* monoclinic TlKI2 in Cm, no. 8: r²SCAN volume 48.1 Å³ per atom
* Hf2AgAuIn2 in P-4m2: r²SCAN volume 22.2 Å³ per atom
* tetragonal ZnPd2Mn in I4/mmm, no. 139: r²SCAN largest atomic moment 4.10 μB, magnetisation 0.00 T, size of the spin polarisation at Fermi level 0.0 %, lead of parallel spins over the best other order -66 meV per magnetic atom
* monoclinic CuAgTl2Te2 in P21/m, no. 11: r2SCAN+rVV10 net magnetic moment 0.00 μB per atom
* WC-type VN: derived from LDA and from the RPA on formation and cohesion (on PBE's orbitals) correction by the RPA to the formation energy 0.46 eV per atom
* tetragonal BiMgCs in P4/nmm, no. 129: HSEsol net magnetic moment 0.00 μB per atom
* orthorhombic Nb2SrO6 in Pmm2, no. 25, element: Li: derived from the filling of voids (a learned potential's choice of filling) capacity on filling it with Li 71 mAh/g
* rhombohedral H3POF6 in R3, no. 146: PBE volume 13.0 Å³ per atom
* Li2EuTe2 in I4/mmm: PBE computed least direct gap 0.11 eV
* tetragonal Tl5Te2Cl in I4/mcm, no. 140: r²SCAN formation energy -0.56 eV per atom [experiment: formation enthalpy -377.1 kJ/mol, or -0.4885 eV/atom (298 K, EMF)]
* orthorhombic PtK2Se2 in Immm, no. 71: rev-vdW-DF2 formation energy -0.93 eV per atom
* Ag2TeS3 in Cc: r2SCANh computed band gap 2.27 eV